Crystal; Case; Method; Remark; Result
Hf0.5Zr0.5O2/SiO2 on Si(001); "O atom (bonded to 2 Si at 1.64 to 1.67 Å with an angle of 141°; 3.4 Å from the defect's centre; 1.0 Å into the amorphous SiO2 from the Si/SiO2 interface at the channel's upper face) at a Si dangling bond (backed by three Si) (charge 0; spin moment 1 μB; 0.6 Å into the Si from the Si/SiO2 interface at the channel's upper face) in a stack"; HSE06 hybrid DFT; one small model of the interface; intrinsic-atomic-orbital (IAO) charge of O (ground state) -0.90 e
α-cristobalite SiO₂(101) slab bearing 4.9 single silanols (≡Si-OH) per square nanometer of surface; "band of the antisymmetric B-Cl stretch of Cl bonded to B (mixed with the skeletal bend at B bonded to two Cl and O; one mode per cell) at the reacting site after the step O-SiMe3* + BCl3 → O-BCl2* + SiMe3Cl (earlier: SiMe3(NMe2) binds at O-H and loses NMe2 as HNMe2), in-plane cell area of 1.6 nm²"; r²SCAN+rVV10; the product may have lower forms; "mean length of the stretching bonds 1.757 Å; Cartesian force constant between the bond's two atoms (along the bond) 15.6 eV/Å²; share of the named motion in the band 37 %"